Q: What does transition-state theory on optB88-vdW//r2SCAN+rVV10 give for the reaction [C5H7O2]* + MoO2Cl2 → Cl* + [C5H7O2]MoO2Cl* at a full inhibitor layer of acetylacetone (enol) (bound by Hacac + OH* → C5H7O2* + H2O; 3.6 per nm²) on amorphous Al2O3 with 7.2 OH per nm² (1.11 nm² cell, gas at 10 Pa) (remark: not checked against measurements; a product has no bond to the surface, and might desorb; from a constrained structure, not a true saddle; one patch of a glass that a learned potential made; the product can fall back, so it assumes a further step that takes 1 s; the slab has a lower form; with estimated vibrations)?
A: The log₁₀ of the net reaction rate per surface site (s⁻¹) at 250 °C, side reactions ignored is -7.7, the log₁₀ of the net reaction rate per surface site (s⁻¹) at 400 °C, side reactions ignored is -6.1 and the log₁₀ of the net reaction rate per surface site (s⁻¹) at 550 °C, side reactions ignored is -5.8.

Q: What does DFT-PBEsol give for a sulfur atom occupying a nitrogen lattice site (S_N) in theta-TaN (P-6m2) (remark: a doubtful electronic state; not checked against measurements)?
A: The ΔEf at a hydrostatic volume change ΔV/V0 = -1.5% is 294 meV, the ΔEf at a hydrostatic volume change ΔV/V0 = +1.5% is -286 meV, the E_f(ε) − E_f(0) for biaxial strain ε = -2% in the (001) plane is 613 meV, the E_f(ε) − E_f(0) for biaxial strain ε = +2% in the (001) plane is -602 meV, the ΔEf at -1% strain under uniaxial stress along [100] is 110 meV and the ΔEf at +1% strain under uniaxial stress along [100] is -103 meV.

Q: What does DFT-r2SCAN give for a Ga atom (bonded to 4 O; 3.68 Å from the defect) at an O vacancy (charge +2; the missing O was bonded to 2 In and 1 Ga; nearest metals In at 2.2 Å, Ga at 2.7 Å, Zn at 2.7 Å, In at 2.7 Å and Zn at 3.0 Å) in a-In–Ga–Zn–O with cation ratio In:Ga:Zn = 2:1:1 (remark: not checked against measurements; a learned potential made the glass; without the cell's charged background, about 0.2 eV higher per unit of positive charge; with the core hole its sign may differ)?
A: The Ga 1s binding energy shift without final-state effects, relative to the Ga average in the defect-free film is 0.49 eV and the initial-state gallium 1s core-electron binding energy minus that of the same atom without the defect is 0.26 eV.

Task: estimate the r2SCAN+rVV10 result for polar orthorhombic (Pca21) Hf0.5Zr0.5O2 with Mg on 3.12% of the cation sites and compensating vacancies on 1.56% of the O sites (stress-free, one quasi-random Zr16Hf15MgO63 cell, uniform polarization reversal with the polar and spacer layers swapping roles) (remark: another path to the same state is lower).
Answer: transition-state volume per cation 35.70 Å3 and calculated band gap Eg (at the transition state) 4.3 eV

Task: estimate the ωB97M-V//ωB97X-D3(BJ) result for the gas-phase ion-pair formation e⁻ + PH2Et → PH2⁻ + C2H5⁺ + e⁻ (remark: not checked against measurements).
Answer: Eth (thermochemical, 0 K) 9.73 eV

Q: What does ωB97M-V//ωB97X-D3(BJ) give for gaseous W(C6H6)(CO)2 (name: (benzene)dicarbonyltungsten)?
A: The ground state multiplicity M is 1.

Q: What does r2SCAN+rVV10//rev-vdW-DF2 give for Co(cyclo[CCHCHCHCH]) adsorbed on Si-terminated CoSi2(111) precovered with 2.0 Co(Cp) per nm² (supercell area of 1.49 nm²) (remark: the same calculation in rev-vdW-DF2 missed its lab check on clean surfaces)?
A: The formation energy referenced to solid Co and gas-phase CH4 and H2 is 6.02 eV.

Q: What does optB88-vdW//rev-vdW-DF2 give for the elementary step N(CH3)2* + O* → CH3NCH2* + OH* on W(110) (remark: the same calculation in rev-vdW-DF2 missed its lab check)?
A: The reaction barrier referenced to the separately adsorbed reactants is 1.40 eV.